Calculated properties

| Crystal | Symmetry | Theory | Wavenumber of the lowest-lying optical phonon at the Brillouin zone centre (negative if imaginary) [cm-1] |
|---|---|---|---|
| Ca8BiPTe4Br2 | C222 | PET-OMat-S (machine-learned potential) | 50.26 |